crystal  space group  theory  min. optical phonon freq. at Γ (imag. as negative) [1/cm]
Fe3As  Pm-3m  MACE-MPA-0 (machine-learned potential)  113.7
TiSiO4  Cmmm  rigid-ion Morse (force field)  38.52